Calculated properties

Crystal; Symmetry; Case; Functional; Remark; Result
monoclinic LiCsH2O2; Pm, no. 6; -; GGA-PBEsol; -; mean atomic volume 15.1 Å^3/atom
orthorhombic Si5C4Ge; Imm2, no. 44; B dopant on a C site (site 1 of 2), 25% B doping; GGA-PBEsol; -; density of states within about 0.4 eV of the Fermi energy 0.088 states/eV per atom
rock-salt ZrN; Fm-3m, no. 225; neutral C interstitial, 54-atom host supercell; GGA-PBE; -; density of states within about 0.4 eV of the Fermi energy 0.309 states/eV per atom
rhombohedral Cu3InO2; R-3m, no. 166; (0001) facet, film thickness 6.5 Å; GGA-PBE; -; "average nearest-neighbor distance ⟨dNN⟩ 1.939 Å; film thickness measured between the outermost atomic centers 4.050 Å; shortest interatomic contact 1.842 Å"
YBi2SbS6; Cm; sheet, 1 layer; PBE+rVV10L; doubtful; electron affinity (EA) 4.83 eV
In2Ga3Sc3N8; Pm; -; HSE; -; calculated Eg 2.41 eV
InAlBAs3; P3m1; (11-20) surface, 7.9 Å film; MACE-MPA-0 (machine-learned potential); -; surface formation energy 0.21 J m-2
ScInSe3; P3m1; sheet, 1 layer; HSE; -; calculated Eg 1.58 eV